First-principles data

Calculations on NbVO$_{4}$ (space group Pmn2$_{1}$, #31) with PBE yield a magnetization M of 0.3 μ_B/atom.
Calculations on La$_{2}$VCrO$_{6}$ (space group P4/mmm, #123) with PBE yield a magnetization M of 0.5 μ_B/atom.
With r²SCAN, we obtain for NaCoCrO$_{4}$ (space group Pmmn, #59) a magnetization M of 0.3 μ_B/atom.
Calculations on Ti2MnOs (space group Fm-3m) (at 6 GPa) with PBE yield a magnetization M of 0.1 μ_B/atom.
Calculations on ScBi2FeO6 (space group R3) (+0.75% uniaxial strain along [0001]) with optB88-vdW (remark: not the ground state) yield a magnetization M of 0.5 μ_B/atom.
With PBE, we obtain for B2 MnRh (+1% biaxial strain parallel to (001)) a magnetization M of 2.0 μ_B/atom.
With PBE, we obtain for TaCoBa$_{2}$O$_{6}$ (space group P4/mmm) a magnetization M of 0.3 μ_B/atom.
Calculations on MgCoO$_{2}$ (space group Cm, #8) (+1% biaxial strain parallel to (100)) with r2SCAN+rVV10 yield a magnetization M of 0.0 μ_B/atom.
With PBE, we obtain for β-FeB (space group Pnma) (+2% biaxial strain in the (001) plane) a magnetization M of 0.6 μ_B/atom. Measurements on unstrained FeB (FeB type, Pnma) find a saturation moment per atom of 0.56 μB (bulk magnetic measurements).
Calculations on double perovskite Sr$_{2}$NiTeO$_{6}$ (space group C2/m, #12) (same cell size and shape as Sr$_{2}$ZnTeO$_{6}$) with r²SCAN yield a magnetization M of 0.2 μ_B/atom.
Calculations on ScFe$_{4}$Si$_{2}$ (space group P4$_{2}$/mnm, #136) with PBE yield a magnetization M of 0.6 μ_B/atom.
Calculations on LiMoPO$_{5}$ (space group Pnma, #62) with LDA yield a magnetization M of 0.2 μ_B/atom.